## Ti2Ru3Sb2 (space group R3m, No. 160)
r2SCAN+SOC results
average electron effective mass: 0.69 m_e

## Co2HfCSi (space group Cmcm, No. 63)
DFT-PBEsol results
density of electronic states g(E) within roughly 0.4 eV on either side of the Fermi level: 0.714 states/eV per atom

## Sn4Se4S (space group Cm, No. 8)
DFT-PBEsol results
density of electronic states g(E) within roughly 0.4 eV on either side of the Fermi level: 0.435 states/eV per atom
Sn4S5–Sn4Se5 mixing energy (I4/m endmembers as reference): 3.503 meV/atom

## Sc2CrH6 (space group Fm-3m, No. 225), (1 1 1) face, 3.7 Å film
r2SCAN+rVV10 results
ionization potential: 3.20 eV